First-principles data

When a (11-20) film of Y2PtTe (about 12 Å thick (on the ordered crystal's own axes), with Ir for the outermost Pt) is calculated with PBEsol, the vacuum work function is 3.61 eV.

We ran HSE06 on a Zr atom occupying a Nb lattice site in a sheet of NbSn₃S₈ (sublattice concentration 1/4) and found that its vacuum work function is 5.77 eV.

When a thin film exposing the (100) face of ordered W₀.₇₅Mo₀.₂₅C (~7 Å thick ({11-20} of the parent hexagonal lattice), outermost Mo replaced by Nb) is calculated with mBEEF, the vacuum work function is 4.36 eV.

When a (010)-oriented Sc₂MnRh₃ surface in No. 65 (d_slab = 6.6 Å) is calculated with HSEsol, the vacuum work function is 4.17 eV.

When a (101)-oriented Pt₃Ga surface in No. 140 (d_slab = 4.5 Å) is calculated with r²SCAN (remark: doubtful: the cells may differ in a second way, such as a distortion that only some of them made, so their differences needn't come from the stated change), the vacuum work function is 5.33 eV.

We ran r²SCAN on a (010)-oriented Nb₃As₂P surface in No. 44 (d_slab = 5.1 Å) and found that its vacuum work function is 4.64 eV.

We ran r²SCAN on a (101̄0)-oriented Sc₆PdSi₂ surface in No. 189 (d_slab = 18.9 Å) and found that its vacuum work function is 2.86 eV.

When a (001)-oriented TiAl₁₂ surface in No. 204 (d_slab = 7.6 Å) is calculated with r²SCAN, the vacuum work function is 4.20 eV.

When a two-dimensional structure of niobium disulfide in No. 187 (1 layer thick) is calculated with HSE06+D3(BJ), the vacuum work function is 6.31 eV.

We ran PBEsol on a (100)-oriented WPtNi₂ surface in No. 119 (d_slab = 3.6 Å) and found that its vacuum work function is 5.22 eV.

When a (110)-oriented CaLaZnIn surface in No. 216 (d_slab = 5.3 Å) is calculated with HSE06, the vacuum work function is 2.98 eV.

We ran vdW-DF-cx on the (110) surface of HfIrCuAl in F-43m (4.4 Å film) and found that its vacuum work function is 3.73 eV.

When a two-dimensional structure of Hf₂TaSe₆ in No. 12 (2 ML) is calculated with HSE06+D3(BJ) (remark: doubtful), the vacuum work function is 4.96 eV.

When a (001)-oriented IrSbAs surface in No. 14 (d_slab = 8.8 Å) is calculated with PBEsol, the vacuum work function is 4.74 eV.

We ran optB86b-vdW on a (101)-oriented CuAl₂Se₄ surface in No. 121 (d_slab = 9.5 Å) and found that its vacuum work function is 5.88 eV.

When a (112̄0)-oriented VTlF₂ surface in No. 166 (d_slab = 6.5 Å) is calculated with r²SCAN, the vacuum work function is 3.02 eV.